DFT results

Within DFT-r2SCAN, Sc2Pt2Ag (space group P4/mbm) is found to have a g(E_F) of 0.64 per eV per atom.
Within r2SCAN+rVV10, Sb-121 Mossbauer data on Mg₅BiSb₂ (space group Immm, orthorhombic) is found to have a δ_IS (Sb, rel. to InSb) of 0.99 mm/s, a Sb Mössbauer quadrupole coupling constant e²qQ of -4.94 mm/s, an electric field gradient V_zz at Sb of 11.3 ×10²¹ V/m² and an EFG asymmetry parameter η at the Sb site of 0.38.
alpha-MnAs (space group P6₃/mmc, hexagonal) was studied in DFT-r2SCAN, where its ρλ along the worst axis equals 14.2 ×10⁻¹⁶ Ω m² and its spin polarization of the current equals 52 %.
MnNi₄Pt₄ (space group I4/mmm, tetragonal) was studied in DFT-r2SCAN, where its g(E_F) equals 0.73 per eV per atom.
CoF₂·2H₂O (space group P-1, triclinic) was studied in r2SCAN+U+rVV10 shifted to the HSE06 gap, where its index of refraction at 589 nm along a principal axis tilted 38° from a equals 1.49, its n(589 nm) at 32° from the b axis equals 1.54 and its refractive index at 589 nm at 44° to the c axis equals 1.55.
Within r2SCAN+rVV10, C₅H₄Cl₂Cu₃N₃ (space group P2₁/m, monoclinic) is found to have an energy spacing of the two uppermost valence bands of 0.00 eV.
Within r2SCAN+rVV10, La6SnSe5 (space group C2/m) is found to have a calculated electronic band gap of 0.00 eV.
UAl₂ (space group Fd-3m, cubic) was studied in DFT-r2SCAN, where its R(450 nm) equals 58 %, its R(550 nm) equals 58 %, its R(633 nm) equals 60 % and its R(650 nm) equals 61 %.
Ba₂N₂S (space group C2/c, monoclinic) was studied in r2SCAN+rVV10, where its B/G equals 1.79, its longitudinal sound velocity equals 4.27 km/s, its transverse sound velocity equals 2.41 km/s, its mean sound speed equals 2.68 km/s, its Debye temperature (Θ_D) equals 276 K and its lower limit of lattice thermal conductivity equals 0.60 W m-1 K-1.
Na₂Zn(SeO₄)₂·2H₂O (space group P-1, triclinic) was studied in DFT-r2SCAN, where its electron occupation of the 2p subshell per oxygen atom equals 5.0 and its centre of gravity of the occupied O 2p states with respect to the top of the valence band equals -2.46 eV.
Tl₂MnGaSe₄ (space group I-4, tetragonal) was studied in r2SCAN+rVV10, where its mean net atomic charge of Tl from Bader analysis equals 0.58 e, its mean net atomic charge of Mn from Bader analysis equals 1.11 e, its mean net atomic charge of Ga from Bader analysis equals 1.05 e and its mean net atomic charge of Se from Bader analysis equals -0.83 e.
BaPt₂GaGe (space group P4/nmm, tetragonal) was studied in DFT-r2SCAN, where its R(450 nm) equals 42 %, its R(550 nm) equals 56 %, its R(633 nm) equals 54 % and its R(650 nm) equals 55 %.